## MnGa2 (P-1), (111) surface
DFT (r2SCAN) results
surface energy σ: 1.10 J m-2